First-principles data

compound & space group & system & functional & result \\
\hline
S3 Se7 Sn3 Zr2 & Cm, no. 8 & neutral interstitial fluorine (F_i), 30-atom supercell, elemental reference states & PET-MAD-S 1.6+D3(BJ) (machine-learned potential) & formation energy -2.55 eV \\
C1 Cs2 O3 & P2_1/c, no. 14 & nitrogen at the oxygen position (N_O) (site 1 of 3), substitution level 1/12 & DFT-r2SCAN & net spin moment of the cell 1 μB; largest spin moment on one atom 0.392 μB \\
Ag2 B2 S1 Se3 & C2, no. 5 & tellurium at the selenium position (Te_Se) (site 1 of 2), substitution level 1/12 & DFT-r2SCAN & lattice constant a 10.34 Å; lattice constant b 5.804 Å; lattice constant c 5.700 Å; mean distance from the doped site to its 2 nearest neighbours 2.291 Å; change in volume per atom 1.569 % \\
Hf1 O7 V2 & Pa-3, no. 205 & carbon at the oxygen position (C_O) (next to 2 V), substitution level 1/28 & DFT-PBEsol & net spin moment of the cell 2 μB \\